Calculated properties

- diamond (C), substitutional W dopant (W_C), charge 0, spin 1, about Td symmetry, nucleus: W with 12 C at 1.86 to 2.59 Å, part of the defect and with the most spin: PBEsol on HSE06 geometries (remark: transition-metal guests' couplings missed their lab check; much of the isotropic part may be the PAW potential's error; the PAW potential made test molecules' isotropic parts too large; the orbital term is left out, and may be large; the isotropic part lacks core polarization) ¹⁸³W Fermi contact coupling a_iso -47.6 MHz
- baddeleyite-type HfO2, Al at the Hf position neighboring W at the Hf position (Al_Hf–W_Hf), charge -1, spin 1, about C1 symmetry, nucleus: W with 7 O at 2.04 to 2.20 Å, part of the defect and with the most spin: PBEsol on HSE06 geometries (remark: transition-metal guests' couplings missed their lab check; much of the isotropic part may be the PAW potential's error; the PAW potential made test molecules' isotropic parts too large; the orbital term is left out, and may be large; the isotropic part lacks core polarization) ¹⁸³W Fermi contact coupling a_iso -112 MHz
- GaN, W at an interstitial site (W_i), charge +1, spin 1/2, about Cs symmetry, nucleus: W with 3 N at 1.81 to 2.16 Å and 4 Ga at 2.34 to 2.71 Å, part of the defect and with the most spin: PBEsol on HSE06 geometries (remark: transition-metal guests' couplings missed their lab check; much of the isotropic part may be the PAW potential's error; the PAW potential made test molecules' isotropic parts too large; the orbital term is left out, and may be large; the isotropic part lacks core polarization) ¹⁸³W Fermi contact coupling a_iso -11.6 MHz
- HfZrO4 (Pc, #7), La at the Zr position neighboring W at the Hf position (La_Zr–W_Hf), polar orthorhombic phase, Hf and Zr in alternate (001) planes, charge -1, spin 1, about C1 symmetry, nucleus: W with 7 O at 1.93 to 2.26 Å, part of the defect and with the most spin: HSE06 hybrid DFT (remark: transition-metal guests' couplings missed their lab check; much of the isotropic part may be the PAW potential's error; the PAW potential made test molecules' isotropic parts too large; the orbital term is left out, and may be large; the isotropic part lacks core polarization; in a test radical the isotropic part was over 25% off the all-electron value) ¹⁸³W Fermi contact coupling a_iso -179 MHz